r2SCAN gives PdRhO2 (R-3m) a spectral width of the hyperbolic regime of 0.56 eV and an average interband contribution to Im(ε) in the 800–2500 nm range of 7.0.
r2SCAN gives Ir₅Al₆ (Immm, No. 71) a Drude plasma frequency of 4.37 eV, a √⟨v_F²⟩ of 6.72 ×10⁵ m/s, a product of resistivity and mean free path of 19.2 ×10⁻¹⁶ Ω m², a minimum plasma energy ħω_p of 3.07 eV, a Drude plasma energy (maximum over directions) of 5.71 eV and a ρ_0λ along the best axis of 11.4 ×10⁻¹⁶ Ω m².
r2SCAN predicts that TiPd4Au2 (C2/m) has a N(E_F) of 0.65 per eV per atom.
HSE06 gives Li3Tl2NiO6 (C2/m) a calculated bandgap energy of 2.03 eV.